First-principles data

| Compound | Symmetry | Functional | Remark | Result |
|---|---|---|---|---|
| ordered Si0.5Sn0.5 | P63/mmc | PBE | - | density ρ 5.354 g/cm^3; nearest-neighbor distance averaged over all atoms 2.844 angstrom; cell parameter a 3.844 angstrom; c-axis lattice parameter 7.116 angstrom; min. NN distance for Sn 2.844 angstrom |
| ordered Ba0.5Sr0.5Mg2As2 | P-3m1 | PBE | - | density ρ 3.898 g/cm^3; nearest-neighbor distance averaged over all atoms 2.828 angstrom; cell parameter a 4.480 angstrom; c-axis lattice parameter 15.24 angstrom; average nearest-neighbor distance at the 4-coordinate As site 2.716 angstrom |
| hafnium ditelluride | Pa-3 | r2SCAN+D3(BJ) | - | density ρ 8.194 g/cm^3; nearest-neighbor distance averaged over all atoms 2.893 angstrom; cell parameter a 7.058 angstrom; min. NN distance for Hf 2.893 angstrom |
| TiCr3N4 | Pm-3m | PBE | - | density ρ 5.896 g/cm^3; nearest-neighbor distance averaged over all atoms 2.091 angstrom; cell parameter a 4.183 angstrom; average nearest-neighbor distance at the 6-coordinate Cr site 2.091 angstrom |
| ordered Ba0.5Sr0.5ZrSe3 | P-6m2 | PBEsol | - | density ρ 5.451 g/cm^3; nearest-neighbor distance averaged over all atoms 2.836 angstrom; cell parameter a 7.026 angstrom; c-axis lattice parameter 6.279 angstrom; average nearest-neighbor distance at the 2-coordinate Se site 2.666 angstrom |
| RuNbO4 (ruthenium niobium oxide) | I-4m2 | PBE | - | density ρ 5.639 g/cm^3; nearest-neighbor distance averaged over all atoms 2.009 angstrom; cell parameter a 3.972 angstrom; c-axis lattice parameter 9.632 angstrom; min. NN distance for Ru 2.027 angstrom |
| MgZn2O3 (magnesium zinc oxide) | P3m1 | PBEsol | - | density ρ 4.756 g/cm^3; nearest-neighbor distance averaged over all atoms 1.970 angstrom; cell parameter a 3.252 angstrom; c-axis lattice parameter 15.48 angstrom; average nearest-neighbor distance at the 4-coordinate Mg site 1.968 angstrom |
| CrMnB4 (chromium manganese boride) | Pmmm | PBEsol | not the ground state | density ρ 5.652 g/cm^3; nearest-neighbor distance averaged over all atoms 1.888 angstrom; cell parameter a 2.877 angstrom; lattice parameter b 2.969 angstrom; c-axis lattice parameter 5.165 angstrom; average nearest-neighbor distance at the 12-coordinate Cr site 2.244 angstrom |
| ordered TiS1.5Se0.5 | P3m1 | PBE+D3(BJ) | - | density ρ 4.019 g/cm^3; nearest-neighbor distance averaged over all atoms 2.429 angstrom; cell parameter a 3.387 angstrom; c-axis lattice parameter 11.27 angstrom; average nearest-neighbor distance at the 6-coordinate Ti site 2.443 angstrom |
| TiSn3O8 (titanium tin oxide) | I-42m | PBE | - | density ρ 6.415 g/cm^3; nearest-neighbor distance averaged over all atoms 1.978 angstrom; cell parameter a 5.024 angstrom; c-axis lattice parameter 10.91 angstrom; mean distance between the Sn site and its first-shell neighbors 2.137 angstrom |
| YAl3N4 (yttrium aluminum nitride) | C2/m | PBE | - | density ρ 4.487 g/cm^3; nearest-neighbor distance averaged over all atoms 2.034 angstrom; cell parameter a 9.967 angstrom; lattice parameter b 3.006 angstrom; c-axis lattice parameter 5.627 angstrom; angle β between the conventional lattice vectors a and c 97.39 ° |
| Cu3BrI2 | Cc | PBE | - | density ρ 5.468 g/cm^3; nearest-neighbor distance averaged over all atoms 2.552 angstrom; cell parameter a 7.309 angstrom; lattice parameter b 12.64 angstrom; c-axis lattice parameter 7.316 angstrom; angle β between the conventional lattice vectors a and c 109.6 ° |
| CdCuS2 (cadmium copper sulfide) | P3m1 | PBEsol | - | density ρ 4.866 g/cm^3; nearest-neighbor distance averaged over all atoms 2.337 angstrom; cell parameter a 3.842 angstrom; c-axis lattice parameter 12.82 angstrom; average nearest-neighbor distance at the 4-coordinate Cu site 2.278 angstrom |
| IrCu | P-6m2 | PBE | - | density ρ 15.67 g/cm^3; nearest-neighbor distance averaged over all atoms 2.669 angstrom; cell parameter a 2.683 angstrom; c-axis lattice parameter 4.346 angstrom; average nearest-neighbor distance at the 12-coordinate Ir site 2.676 angstrom |
| Hf2Ba2N3Cl3 | P-4m2 | PBE | - | density ρ 6.058 g/cm^3; nearest-neighbor distance averaged over all atoms 2.462 angstrom; cell parameter a 4.374 angstrom; c-axis lattice parameter 11.18 angstrom; average nearest-neighbor distance at the 2-coordinate Cl site 2.700 angstrom |
| PNbSe4 | Cmmm | PBE | - | density ρ 5.168 g/cm^3; nearest-neighbor distance averaged over all atoms 2.553 angstrom; cell parameter a 8.702 angstrom; lattice parameter b 8.904 angstrom; c-axis lattice parameter 3.648 angstrom; average nearest-neighbor distance at the 6-coordinate P site 2.565 angstrom |